Simulation summary

When monoclinic Al<sub>3</sub>CdMg<sub>3</sub> (Cm) is calculated with LDA, the avg. distance from Al to its 12 NNs is 2.962 Å and the avg. distance from Cd to its 12 NNs is 3.023 Å.